Calculated properties

Formula & Symmetry & Case & Functional & Peak τ-scaled power factor σS²/τ at 300 K [×10¹⁰ W/(m K² s)] & Peak τ-scaled power factor σS²/τ at 600 K [×10¹⁰ W/(m K² s)] & Peak τ-scaled power factor σS²/τ at 900 K [×10¹⁰ W/(m K² s)] \\
\hline
La$_{2}$ZnTi$_{2}$O$_{8}$ & P-4m2 & hole carriers & HSE06+SOC & 15 & 36 & 51 \\